Calculated properties

Crystal  Symmetry  System  Functional  Remark  Result  observed
hcp copper  -  external pressure of 4.5 GPa  AM05  -  DOS within ~0.2 eV of E$_F$ 0.317 states/eV per atom; mean carrier speed at the Fermi energy 9.665 10⁵ m/s  -
TaMoN$_2$  #194  -  LDA  -  DOS within ~0.2 eV of E$_F$ 0.333 states/eV per atom  -
InAlB2N4  P3m1  -  LDA  -  DOS within ~0.2 eV of E$_F$ 0.319 states/eV per atom  -
η2-AlCu  C2/m  +2.4% biaxial strain in the (100) plane  PBEsol  -  DOS within ~0.2 eV of E$_F$ 0.224 states/eV per atom  -
Sc$_3$CoC$_4$  #71  -2% uniaxial deformation along [100]  r2SCAN  -  DOS within ~0.2 eV of E$_F$ 0.351 states/eV per atom; strain energy 3.859 meV atom⁻¹; σ$_{uniaxial}$ (tensile > 0) -5.334 GPa  -
MnFeCo3Ni3  R-3m  +1.5% biaxial strain in the (0001) plane, other dimensions held  PBEsol  -  DOS within ~0.2 eV of E$_F$ 1.182 states/eV per atom; electron spin polarization in an energy window around E$_F$ -19.38 %; max. atomic spin moment m$_s$ 2.761 μB; average in-plane stress (tensile positive) 7.119 GPa  -
Sr$_2$Ta$_2$Ir$_4$Ga  #12  -  optB88-vdW  -  DOS within ~0.2 eV of E$_F$ 0.481 states/eV per atom  -
GePb3  P-4m2  -  AM05  -  DOS within ~0.2 eV of E$_F$ 0.277 states/eV per atom; mean carrier speed at the Fermi energy 6.548 10⁵ m/s  -
ReSSe  #187  -  LDA  -  DOS within ~0.2 eV of E$_F$ 0.840 states/eV per atom  -
Pd2RuCoGe2  P-6m2  -  PBE  -  DOS within ~0.2 eV of E$_F$ 0.815 states/eV per atom; electron spin polarization in an energy window around E$_F$ -12.83 %; max. atomic spin moment m$_s$ 0.245 μB  -
copper(I) telluride (Cu$_2$Te)  #225  -  PBEsol+D3(BJ)  -  DOS within ~0.2 eV of E$_F$ 0.043 states/eV per atom  -
NbWO$_4$  #187  biaxial ε$_∥$ = +0.5%, (0001) plane  r2SCAN+D3(BJ)  -  DOS within ~0.2 eV of E$_F$ 0.420 states/eV per atom  -
RbCo$_2$As$_2$  #139  in the unit cell of CsCo$_2$As$_2$  r2SCAN  -  DOS within ~0.2 eV of E$_F$ 0.499 states/eV per atom  -
WGeSi  #43  -  r2SCAN  -  DOS within ~0.2 eV of E$_F$ 0.374 states/eV per atom  -
TiNbVN$_3$  #44  biaxial ε$_∥$ = +4.5%, (100) plane  LDA  -  DOS within ~0.2 eV of E$_F$ 0.585 states/eV per atom; strain energy 69.60 meV atom⁻¹; average in-plane stress (tensile positive) 24.99 GPa  -
LaPd$_2$Ge$_2$  #139  external pressure of 8 GPa  RPBE  -  DOS within ~0.2 eV of E$_F$ 0.494 states/eV per atom  -
alpha-molybdenum diboride  -  biaxial ε$_∥$ = -3%, (0001) plane  PBEsol  -  DOS within ~0.2 eV of E$_F$ 0.485 states/eV per atom; mean carrier speed at the Fermi energy 6.492 10⁵ m/s; strain energy 28.15 meV atom⁻¹; average in-plane stress (tensile positive) -18.77 GPa  -
Sn$_4$Ge$_3$  #12  external pressure of 8 GPa  PBE  -  DOS within ~0.2 eV of E$_F$ 0.453 states/eV per atom  -
PdFeCo$_3$Ni$_3$  #99  -  PBEsol  doubtful  DOS within ~0.2 eV of E$_F$ 1.024 states/eV per atom  -
TiTaC$_2$  #187  -  PBEsol  -  DOS within ~0.2 eV of E$_F$ 0.291 states/eV per atom; mean carrier speed at the Fermi energy 6.013 10⁵ m/s  -
Ti$_3$IrSi$_4$  #6  -1.5% uniaxial deformation along [100]  PBE  -  DOS within ~0.2 eV of E$_F$ 0.588 states/eV per atom  -
face-centered cubic platinum  -  -  MS2  -  DOS within ~0.2 eV of E$_F$ 1.715 states/eV per atom; mean carrier speed at the Fermi energy 4.426 10⁵ m/s  -
TiRuPb  #189  external pressure of 2 GPa  PW91  doubtful: it relaxed to a cell whose proportions differ from the given one's by over 8%  DOS within ~0.2 eV of E$_F$ 0.719 states/eV per atom  -
calcite-type iron carbonate  -  -  PBE  -  DOS within ~0.2 eV of E$_F$ 0.850 states/eV per atom; electron spin polarization in an energy window around E$_F$ -100 %; max. atomic spin moment m$_s$ 3.595 μB  ordered moment = 5 μB (calcite type, for Fe, neutron diffraction)
La$_3$Tl  #221  biaxial ε$_∥$ = +1.2%, (001) plane  r2SCAN  -  DOS within ~0.2 eV of E$_F$ 1.319 states/eV per atom; mean carrier speed at the Fermi energy 2.854 10⁵ m/s; strain energy 1.076 meV atom⁻¹; average in-plane stress (tensile positive) 0.565 GPa  -
PtNi3Al4  P4/mmm  -  PBE  -  DOS within ~0.2 eV of E$_F$ 0.394 states/eV per atom  -
CoFe  #141  -  PBE  -  DOS within ~0.2 eV of E$_F$ 1.032 states/eV per atom; electron spin polarization in an energy window around E$_F$ -54.35 %; max. atomic spin moment m$_s$ 2.512 μB  Fe0.5Co0.5 (B2, Pm-3m): ordered moment = 3 μB (for Fe, ordered alloy, approximate value, polarised neutron diffraction)
HfSnSe$_4$  -  atomically thin sheet, in the unit cell of HfSnS$_4$  PBEsol  doubtful  DOS within ~0.2 eV of E$_F$ 0.198 states/eV per atom  -
LaNi$_2$Sn$_2$  #139  external pressure of 4 GPa  r2SCAN  -  DOS within ~0.2 eV of E$_F$ 0.734 states/eV per atom  -
AgCuCoSn  #25  -  LAK  -  DOS within ~0.2 eV of E$_F$ 0.328 states/eV per atom  -
LaPd$_2$Sb$_2$  #129  biaxial ε$_∥$ = +1%, (100) plane  PBEsol  -  DOS within ~0.2 eV of E$_F$ 0.385 states/eV per atom; strain energy 1.224 meV atom⁻¹; average in-plane stress (tensile positive) 0.924 GPa  -
MgYLuGe$_2$  #65  -  PBE  -  DOS within ~0.2 eV of E$_F$ 0.268 states/eV per atom  -